DFT results

Compound & Symmetry & Method & Remark & Mixing energy relative to CaAuP and CaAgP in the P63/mmc structure [meV per atom] \\
\hline
Ca$_{2}$AgAuP$_{2}$ & C2/m & mBEEF & doubtful: it includes the strain energy of another functional's geometry & 5.630 \\